- Bi$_2$MoO$_6$ (bismuth molybdenum oxide) (I-42m, tetragonal): B1WC calculated min. direct gap 3.989 eV